At the PBEsol level, the (100) surface plane of Ge3Ru4V in I4/mmm, tetragonal (slab thickness = 4.2 Å) shows an electronic density of states near the Fermi level (within about 0.2 eV) of 0.932 states/eV per atom and a maximum atom-resolved spin moment of 0.000 μ_B. According to vdW-DF3-opt2, a (111) thin film of IrRh3 (thickness ≈ 11 Å, Pt substituted for the outermost Ir) has an electronic density of states near the Fermi level (within about 0.2 eV) of 1.347 states/eV per atom. According to PBEsol, the (110) surface plane of AlCo2Mn in Fm-3m, cubic (slab thickness = 6.0 Å) has an electronic density of states near the Fermi level (within about 0.2 eV) of 1.010 states/eV per atom, a DOS spin polarization near EF of 11.17 % and a maximum atom-resolved spin moment of 3.064 μ_B. According to r2SCAN+rVV10, the (0001) surface plane of Ag4Al2Mg in R-3m, rhombohedral (slab thickness = 20.8 Å) has an electronic density of states near the Fermi level (within about 0.2 eV) of 0.259 states/eV per atom. According to PBEsol, the (10-10) surface of SrAu4CuGa2 in R-3m (5.1 Å film) (remark: doubtful) has an electronic density of states near the Fermi level (within about 0.2 eV) of 0.450 states/eV per atom. According to PBEsol+SOC, Ge2NdNi2 in I4/mmm, tetragonal has an electronic density of states near the Fermi level (within about 0.2 eV) of 1.968 states/eV per atom, a maximum atom-resolved spin moment of 2.969 μ_B and a magnitude of the largest atomic orbital magnetic moment of 2.785 μ_B. According to HISS, the (110) surface plane of MgTiZr2 in P4/mmm, tetragonal (slab thickness = 8.5 Å) has an electronic density of states near the Fermi level (within about 0.2 eV) of 0.709 states/eV per atom. At the r²SCAN level, the (11-20) surface plane of OSc2Zr in P63/mmc, hexagonal (slab thickness = 6.3 Å) shows an electronic density of states near the Fermi level (within about 0.2 eV) of 0.937 states/eV per atom. According to HSE06, the (001) surface plane of CuPSe in Pnma, orthorhombic (slab thickness = 5.4 Å) (remark: doubtful) has an electronic density of states near the Fermi level (within about 0.2 eV) of 0.317 states/eV per atom. According to r²SCAN, the (100) surface plane of Ir2SiSr2 in C2/c, monoclinic (slab thickness = 9.6 Å) has an electronic density of states near the Fermi level (within about 0.2 eV) of 0.685 states/eV per atom. At the TM level, the (10-10) surface plane of AgAu5 in P-62m, hexagonal (slab thickness = 17.2 Å) shows an electronic density of states near the Fermi level (within about 0.2 eV) of 0.299 states/eV per atom. According to r²SCAN, the (10-10) surface plane of Al3PdRh2Zr3 in P-62m, hexagonal (slab thickness = 18.5 Å) has an electronic density of states near the Fermi level (within about 0.2 eV) of 0.597 states/eV per atom. According to r2SCAN+D3(BJ), the (100) surface plane of AsGeNb in P4/nmm, tetragonal (slab thickness = 8.9 Å) has an electronic density of states near the Fermi level (within about 0.2 eV) of 0.458 states/eV per atom. At the r²SCAN level, the (001) surface plane of FeZn2 in Cmcm, orthorhombic (slab thickness = 10.5 Å) shows an electronic density of states near the Fermi level (within about 0.2 eV) of 0.470 states/eV per atom and a maximum atom-resolved spin moment of 3.005 μ_B. According to HSE06, the (10-11) surface plane of AuIn4Ni2 in R-3m, rhombohedral (slab thickness = 10.7 Å) has an electronic density of states near the Fermi level (within about 0.2 eV) of 0.347 states/eV per atom. According to LDA, the (101) surface plane of BiGa2Sn2 in I4/mmm, tetragonal (slab thickness = 3.8 Å) has an electronic density of states near the Fermi level (within about 0.2 eV) of 0.604 states/eV per atom.